Task: estimate the DFT-PBEsol result for AgNi<sub>2</sub>S<sub>4</sub> [P2/m] (at 3 GPa).
Answer: mean density of states in a window of roughly ±0.4 eV centred on E<sub>F</sub> 0.423 states/eV per atom